DFT results

We ran transition-state theory on ωB97M-V//r2SCAN+rVV10 on the reaction H2Se(g) → SeH* + H* (dissociative adsorption; SeH goes to the In atom and H to the As atom) at two bonded surface atoms (bare In and bare As) on clean (110) surface of InAs (1.57 nm² cell) (remark: r2SCAN+rVV10 missed its lab check on barriers) and found that its log10 of the rate of crossing the barrier in s⁻¹ (from the gas at 1 Torr, per free site, 400 °C) is 0.4, its log10 of the rate of crossing the barrier in s⁻¹ (from the gas at 1 Torr, per free site, 550 °C) is 0.8, its log10 of the rate of crossing the barrier in s⁻¹ (from the gas at 1 Torr, per free site, 700 °C) is 1.1, its log10 of the rate constant of crossing the barrier in s⁻¹ (from the adsorbed state, 400 °C) is 6.1, its log10 of the rate constant of crossing the barrier in s⁻¹ (from the adsorbed state, 550 °C) is 7.3 and its log10 of the rate constant of crossing the barrier in s⁻¹ (from the adsorbed state, 700 °C) is 8.2. We ran LAK on r2SCAN geometries on an O atom (bonded to 2 Ga and 1 Zn at 1.83 to 2.01 Å) in a-GaZnO (Ga:Zn = 1:1) (defect-free, quenched sample 8) (remark: such values missed their lab check; a learned potential made the glass) and found that its quadrupole coupling C_Q of ¹⁷O is 4.91 MHz. When a near-interface V_Si for SiO2 on polar-face 4H-SiC (model 4) (6.4 Å into the 4H-SiC from interface 2, the C face, (000-1), of 4H-SiC against SiO2, at a site bonded to 4 C) is calculated with DFT-HSE06 (remark: one site in one model; the defect moves or rebonds away from this site; this method missed its lab check), the isotropic C-13 hyperfine coupling of the atom with the most spin (charge state +1) is 125.7 MHz. We ran DFT-r2SCAN on an O atom (bonded to 1 In, 1 Ga and 2 Zn; 2.68 Å from the defect) at an O vacancy holding one H (charge +1; as H on metal; the missing O was bonded to 1 In, 1 Ga and 2 Zn; nearest metals In at 2.0 Å, Zn at 2.1 Å, Zn at 2.3 Å, Ga at 2.5 Å and In at 3.6 Å) in amorphous 3:2:1 indium-gallium-zinc oxide (remark: not checked against measurements; a learned potential made the glass; includes a lasting rearrangement of the glass; without the cell's charged background, about 0.2 eV higher per unit of positive charge; with the core hole its sign may differ) and found that its initial-state O 1s binding-energy shift (relative to its element's mean in the defect-free film) is 0.88 eV and its initial-state O 1s binding-energy shift (relative to the same atom without the defect) is 0.34 eV. We ran ωB97M-V//ωB97X-D3(BJ) on the gas-phase dissociative electron attachment e⁻ + CuF(hfac) → Cu(hfac) + F⁻ (hfac: hexafluoroacetylacetonato) (remark: not checked against measurements) and found that its thermochemical threshold energy at 0 K is 0.30 eV. We ran r2SCAN ΔSCF on the nearest metal to an H on metal at interstitial H (charge -1) in amorphous 1:1:2 indium-gallium-zinc oxide (remark: not checked against measurements; a learned potential made the glass; without the cell's charged background, about 0.2 eV higher per unit of positive charge; some sites include a lasting rearrangement of the glass; most sites probably have a lower form) and found that its core-level Ga 2p binding-energy shift (relative to its element's mean in the defect-free film, mean over 9 sites where that is Ga) is -0.12 eV, its core-level Ga 2p binding-energy shift (relative to its element's mean in the defect-free film, lowest of 9 sites where that is Ga) is -0.34 eV, its core-level Ga 2p binding-energy shift (relative to its element's mean in the defect-free film, highest of 9 sites where that is Ga) is 0.22 eV, its core-level Ga 2p binding-energy shift (relative to its element's mean in the defect-free film, mean over the 4 sites where it's bonded to 3 O and 1 H) is -0.13 eV, its core-level Ga 2p binding-energy shift (relative to its element's mean in the defect-free film, mean over the 4 sites where it's bonded to 4 O and 1 H) is -0.11 eV and its core-level Zn 2p binding-energy shift (relative to its element's mean in the defect-free film, mean over 22 sites where that is Zn) is -0.05 eV. When interstitial As in rhombohedral Sb2Te3 (space group R-3m) is calculated with r2SCAN+rVV10, the distance from the As atom to its nearest neighbour, Te (charge +3) is 2.86 Å. We ran DFT-r2SCAN on a Zn atom (bonded to 4 O; 3.07 Å from the defect) at interstitial H (charge +1; as a hydroxyl; nearest metals Zn at 2.5 Å, Zn at 2.6 Å, Zn at 2.6 Å, Zn at 2.7 Å and Zn at 2.9 Å) in a-InZnO (In:Zn = 1:2) (remark: not checked against measurements; a learned potential made the glass; without the cell's charged background, about 0.2 eV higher per unit of positive charge; with the core hole its sign may differ) and found that its initial-state Zn 1s binding-energy shift (relative to its element's mean in the defect-free film) is -0.27 eV and its initial-state Zn 1s binding-energy shift (relative to the same atom without the defect) is -0.02 eV.